First-principles data

Compound  Space group  System  Theory  Remark  Defect formation energy [eV]
Al₅As₃Se₃  Pm, monoclinic  neutral H in an interstitial position, supercell size: 33 atoms, reference: pure elements  MACE-MPA-0 (machine-learned potential)  -  0.13
iodine  Cmcm, orthorhombic  neutral I vacancy (site 2 of 2), supercell size: 32 atoms, reference: pure elements  DFT-LDA  doubtful: it includes the strain energy of another functional's geometry  1.00
V₃Cr₅  P4/mmm, tetragonal  neutral Cr vacancy defect (next to 9 Cr and 5 V), Cr-rich case, periodic cell with 32 atoms  MS-PBEl  doubtful: it includes the strain energy of another functional's geometry  3.43
HfZr₂PtTe₈  P3m1, trigonal  neutral Zr vacancy defect (site 1 of 2), supercell size: 36 atoms, reference: pure elements  SOGGA  doubtful: it includes the strain energy of another functional's geometry  4.53
Sc₅Si₂Bi  Fmmm, orthorhombic  neutral Bi vacancy defect, supercell size: 32 atoms, reference: pure elements  PET-MAD-S 1.6 (machine-learned potential)  -  3.53
Y₅Ir₃  Cc, monoclinic  neutral Ir-on-Y antisite (5-fold site), Y-rich case, periodic cell with 32 atoms  HSE06 hybrid DFT  doubtful: it includes the strain energy of another functional's geometry  3.95
Mg₂ZrPt₃  P-3m1, trigonal  neutral Pt vacancy defect (next to 5 Mg and 3 Zr), supercell size: 36 atoms, reference: pure elements  HSE06 hybrid DFT  doubtful: it includes the strain energy of another functional's geometry  1.82
CsNiC2N2Br  I4/mmm  neutral Ni-on-Br antisite, 28-atom cell, from the pure elements  HSE06 hybrid DFT  -  4.44
Sc₆PTe₃Se₂  C2/m, monoclinic  neutral Te-on-Se antisite, supercell size: 36 atoms, reference: pure elements  DFT (PBEsol)  -  1.19
Hf5Si4  P-31m  neutral O interstitial, 54-atom cell, Si-rich  SevenNet-l3i5 (machine-learned potential)  -  -2.52
Ba4SrSn3O12  Im-3m  neutral Ba vacancy, 40-atom cell, from the pure elements  DFT (PBEsol)  -  8.94
Sr₃Pd₂As₃  P2₁/m, monoclinic  neutral As-on-Pd antisite, supercell size: 32 atoms, reference: pure elements  PET-OMat-S (machine-learned potential)  -  0.93
Sn3Ge3Si8  R3m  neutral Sn vacancy (site 1 of 3), 42-atom cell, from the pure elements  r2SCAN+SOC  doubtful: it includes the strain energy of another functional's geometry  2.09
Ti₂Nb₃Ta₂C₇  Cm, monoclinic  neutral Ta-on-Ti antisite (site 2 of 2), supercell size: 42 atoms, reference: pure elements  MS-B86bl  doubtful: it includes the strain energy of another functional's geometry  0.74
Mg₂Au₃Ag₄  C2/m, monoclinic  neutral Mg self-interstitial, supercell size: 36 atoms, reference: pure elements  r2SCAN meta-GGA  doubtful: a label or description may not fit the structure that was computed  1.75
Sc₄GeSe₃  I4/mmm, tetragonal  neutral N in an interstitial position, supercell size: 32 atoms, reference: pure elements  DFT (PBEsol)  -  0.07
TiCrIr₆  P-6m2, hexagonal  neutral C in an interstitial position, supercell size: 24 atoms, reference: pure elements  r2SCAN meta-GGA  -  1.98
K₂Pb₂Ge₂O₇  P-3, trigonal  neutral O vacancy defect (4-fold site), supercell size: 26 atoms, reference: pure elements  WC  doubtful: it includes the strain energy of another functional's geometry  3.21
NaHgBiF6  P3  neutral H interstitial, 27-atom cell, from the pure elements  SevenNet-0+D3(BJ) (machine-learned potential)  -  -0.79
TaNi  P4/mmm, tetragonal  neutral C in an interstitial position, Ni-rich case, periodic cell with 32 atoms  HSE06 hybrid DFT  doubtful: it includes the strain energy of another functional's geometry  -0.05
Fe2GaSi  P4/mmm  neutral Fe vacancy, 32-atom cell, from the pure elements  DFT (PBEsol)  -  1.11
Zr₄RhGa  I422, tetragonal  neutral O in an interstitial position, supercell size: 24 atoms, reference: pure elements  DFT (PBEsol)  -  -4.50
ScTi₅Co₆  Immm, orthorhombic  neutral Ti vacancy defect (site 1 of 3), supercell size: 24 atoms, reference: pure elements  r2SCAN+rVV10  -  3.21
K₃BP₂  C2/c, monoclinic  neutral B vacancy defect, supercell size: 24 atoms, reference: pure elements  r2SCAN meta-GGA  -  1.29
Y2Ni4CuAs3  P-4m2  neutral Ni vacancy (site 2 of 3), 30-atom cell, from the pure elements  r2SCAN+rVV10  -  0.56
CrNi₁₄Ga  P4/mmm, tetragonal  neutral Ga-on-Ni antisite (site 2 of 5), supercell size: 32 atoms, reference: pure elements  mBEEF  doubtful: it includes the strain energy of another functional's geometry  -1.47
YZnAsO  R-3m, rhombohedral  neutral O self-interstitial, supercell size: 32 atoms, reference: pure elements  AM05  doubtful: it includes the strain energy of another functional's geometry  -2.03
BeCd₃Zn₂Te₆  P1, triclinic  neutral Li in an interstitial position, supercell size: 24 atoms, reference: pure elements  PET-MAD-S 1.6 (machine-learned potential)  -  -0.49
Be2ZnTe3  Cc  neutral Be-on-Zn antisite, 36-atom cell, from the pure elements  HSE06 hybrid DFT  doubtful: it includes the strain energy of another functional's geometry  0.31
Hf₃Ta₂Ga₃  P-31m, trigonal  neutral Ga vacancy defect, supercell size: 48 atoms, reference: pure elements  HSE06 hybrid DFT  doubtful: it includes the strain energy of another functional's geometry  3.98
SnCl2  C2/m  neutral Sn interstitial, 27-atom cell, Cl-rich  SOGGA  doubtful: it includes the strain energy of another functional's geometry  3.89
InSn₂Se₄  I-42d, tetragonal  neutral Sn-on-In antisite, supercell size: 28 atoms, reference: pure elements  MACE-MPA-0 (machine-learned potential)  doubtful  0.54